Within PET-MAD-S 1.6 (machine-learned potential), Ti4IrAu (P4/mmm) is found to have an elastic constant C44 of 105.1 GPa, a Poisson's ratio (Hill average) of 0.304, a longitudinal speed of sound in a polycrystal of 4.630 km/s, a transverse speed of sound in a polycrystal of 2.456 km/s and an elastic Debye temperature of 322.2 K.
Within DFT-PBEsol, VGeO4 (I4_1md) is found to have an elastic constant C44 of 138.5 GPa, a highest zone-centre vibration of the computed cell of 768.0 cm⁻¹, a largest spin moment on one atom of 0.842 μB, a Poisson's ratio (Hill average) of 0.290, a longitudinal speed of sound in a polycrystal of 8.526 km/s and a transverse speed of sound in a polycrystal of 4.638 km/s.
Within PET-OMat-S (machine-learned potential), Hf7C2N5 (I4/mmm) is found to have an elastic constant C44 of 132.8 GPa and a Poisson's ratio (Hill average) of 0.241.
W3Cr (Fm-3m) was studied in DFT-PBEsol, where its elastic constant C44 equals 132.0 GPa, its Poisson's ratio (Hill average) equals 0.297, its longitudinal speed of sound in a polycrystal equals 5.414 km/s, its transverse speed of sound in a polycrystal equals 2.909 km/s and its elastic Debye temperature equals 395.1 K.
PdNi3In6 (P3m1) was studied in SevenNet-0 (machine-learned potential), where its elastic constant C44 equals 18.06 GPa, its Poisson's ratio (Hill average) equals 0.410, its longitudinal speed of sound in a polycrystal equals 3.741 km/s, its transverse speed of sound in a polycrystal equals 1.459 km/s and its elastic Debye temperature equals 185.5 K.
Within PET-OMAD-S (machine-learned potential), tetragonal tungsten trioxide (P4/nmm) is found to have an elastic constant C44 of 57.96 GPa, a Poisson's ratio (Hill average) of 0.269, a longitudinal speed of sound in a polycrystal of 6.567 km/s, a transverse speed of sound in a polycrystal of 3.692 km/s and an elastic Debye temperature of 508.6 K. As measured, WO3 (phase not stated) has a Debye temperature of 380 K (1 to 55 K, calorimetric, heat capacity).
RhPt2Al4 (R-3m) was studied in PET-OMat-S (machine-learned potential), where its elastic constant C44 equals 80.68 GPa, its Poisson's ratio (Hill average) equals 0.280, its longitudinal speed of sound in a polycrystal equals 5.377 km/s, its transverse speed of sound in a polycrystal equals 2.974 km/s and its elastic Debye temperature equals 396.4 K.
Hf2CuGa2 (P4/mbm) was studied in PET-OMAD-S (machine-learned potential), where its elastic constant C44 equals 103.8 GPa, its Poisson's ratio (Hill average) equals 0.224, its longitudinal speed of sound in a polycrystal equals 4.540 km/s, its transverse speed of sound in a polycrystal equals 2.707 km/s and its elastic Debye temperature equals 348.5 K.
Within PET-OMAD-S (machine-learned potential), IrRh2Zn (I4/mmm) is found to have an elastic constant C44 of 168.4 GPa, a Poisson's ratio (Hill average) of 0.270, a longitudinal speed of sound in a polycrystal of 5.449 km/s, a transverse speed of sound in a polycrystal of 3.060 km/s and an elastic Debye temperature of 425.9 K.
Y3Pd3Si2Ge (P-62m) was studied in PET-OMat-S (machine-learned potential), where its elastic constant C44 equals 62.19 GPa, its highest zone-centre vibration of the computed cell equals 304.4 cm⁻¹, its Poisson's ratio (Hill average) equals 0.300, its longitudinal speed of sound in a polycrystal equals 4.899 km/s, its transverse speed of sound in a polycrystal equals 2.620 km/s and its elastic Debye temperature equals 326.3 K.
Within PET-OMat-S (machine-learned potential), Hf4ZrC2N3 (I4mm) is found to have an elastic constant C44 of 135.5 GPa, a Poisson's ratio (Hill average) of 0.224, a longitudinal speed of sound in a polycrystal of 6.093 km/s, a transverse speed of sound in a polycrystal of 3.634 km/s and an elastic Debye temperature of 521.1 K.
Pb4CdS5 (I4/m) was studied in PET-OMat-S (machine-learned potential), where its elastic constant C44 equals 15.80 GPa, its Poisson's ratio (Hill average) equals 0.311, its longitudinal speed of sound in a polycrystal equals 3.461 km/s, its transverse speed of sound in a polycrystal equals 1.813 km/s and its elastic Debye temperature equals 203.9 K.
Within PET-OMat-S (machine-learned potential), TiTa5Pt2 (P-4m2) is found to have an elastic constant C44 of 61.49 GPa, a Poisson's ratio (Hill average) of 0.314, a longitudinal speed of sound in a polycrystal of 4.390 km/s, a transverse speed of sound in a polycrystal of 2.287 km/s and an elastic Debye temperature of 295.1 K.
Within PET-OMAD-S (machine-learned potential), Ca4RhAg3 (R-3m) is found to have an elastic constant C44 of 18.52 GPa, a Poisson's ratio (Hill average) of 0.311, a longitudinal speed of sound in a polycrystal of 3.770 km/s, a transverse speed of sound in a polycrystal of 1.976 km/s and an elastic Debye temperature of 232.5 K.
Within PET-OMAD-S (machine-learned potential), Ag3CuAl2 (P4mm) is found to have an elastic constant C44 of 41.00 GPa, a Poisson's ratio (Hill average) of 0.376, a longitudinal speed of sound in a polycrystal of 4.313 km/s, a transverse speed of sound in a polycrystal of 1.923 km/s and an elastic Debye temperature of 260.5 K.
Within PET-OMAD-S+D3(BJ) (machine-learned potential), CaZnAsCl (R-3m) is found to have an elastic constant C44 of 21.91 GPa and a Poisson's ratio (Hill average) of 0.252.
FeRhAl2 (P4/mmm) was studied in MACE-MPA-0 (machine-learned potential), where its elastic constant C44 equals 131.3 GPa, its Poisson's ratio (Hill average) equals 0.248, its longitudinal speed of sound in a polycrystal equals 7.076 km/s, its transverse speed of sound in a polycrystal equals 4.096 km/s and its elastic Debye temperature equals 582.2 K.
Within PET-OMat-S (machine-learned potential), Y4IrAg3 (P4/mmm) is found to have an elastic constant C44 of 34.93 GPa and a Poisson's ratio (Hill average) of 0.370.
Cd3Zn2Se2Te3 (R3m) was studied in Stillinger-Weber (force field), where its elastic constant C44 equals 22.07 GPa, its Poisson's ratio (Hill average) equals 0.296, its longitudinal speed of sound in a polycrystal equals 3.789 km/s, its transverse speed of sound in a polycrystal equals 2.040 km/s and its elastic Debye temperature equals 220.3 K.
Within MACE-MPA-0 (machine-learned potential), BaLaNi2As2 (P-3m1) is found to have an elastic constant C44 of 34.54 GPa, a Poisson's ratio (Hill average) of 0.273, a longitudinal speed of sound in a polycrystal of 4.213 km/s, a transverse speed of sound in a polycrystal of 2.356 km/s and an elastic Debye temperature of 276.8 K.
Within SevenNet-l3i5 (machine-learned potential), In2BSb3 (I-4m2) is found to have an elastic constant C44 of 14.09 GPa, a Poisson's ratio (Hill average) of 0.378, a Vickers hardness (empirical estimate) of 1.853 GPa, a longitudinal speed of sound in a polycrystal of 3.321 km/s, a transverse speed of sound in a polycrystal of 1.470 km/s and an elastic Debye temperature of 159.8 K.
Within PET-MAD-S 1.6 (machine-learned potential), CaYSn2 (P4/mmm) is found to have an elastic constant C44 of 24.69 GPa and a Poisson's ratio (Hill average) of 0.293.
Within EAM (force field), TaTi3Mo2 (P4/mmm) is found to have an elastic constant C44 of 92.61 GPa, a Poisson's ratio (Hill average) of 0.322, a longitudinal speed of sound in a polycrystal of 5.425 km/s, a transverse speed of sound in a polycrystal of 2.779 km/s and an elastic Debye temperature of 361.1 K.
Within DFT-PBEsol, LaYRuCu (F-43m) is found to have an elastic constant C44 of 21.72 GPa, a Poisson's ratio (Hill average) of 0.375, a longitudinal speed of sound in a polycrystal of 3.976 km/s, a transverse speed of sound in a polycrystal of 1.776 km/s and an elastic Debye temperature of 217.0 K.